First-principles data

| crystal | space group | case | functional | result |
|---|---|---|---|---|
| Rb3TeO3F3 | R3 | - | DFT-r2SCAN | bulk modulus B$_0$ 36 GPa |
| ordered V$_3$W$_{0.5}$Mo$_{0.5}$ | P4/mmm | - | SevenNet-l3i5 (machine-learned potential) | modulus of rigidity (Hill average) 27.34 GPa; VRH Young's modulus 78.68 GPa; stiffness matrix element C11 249.6 GPa; stiffness matrix element C12 209.1 GPa; stiffness matrix element C13 185.3 GPa; stiffness matrix element C33 276.0 GPa |
| MgPb$_3$S$_3$Se | R3m | +4.5% biaxial strain in the (0001) plane | DFT-r2SCAN | V/N 26 Å3/atom |
| ZrNiPdSi$_2$ | I$\bar{4}$m2 | - | DFT-r2SCAN | formation energy from the elements -0.8 eV/atom |